DFT-r2SCAN predicts that a regular Si-Si bond with added N near the interface of nitrided SiO2 on Si(001) (1.2 Å into the Si from interface 1) (remark: one site in one model; shallow levels aren't counted) has a stable charge with the Fermi level at the VBM of Si of 0.00 e and a stable charge with the Fermi level at the CBM of Si of -1 e.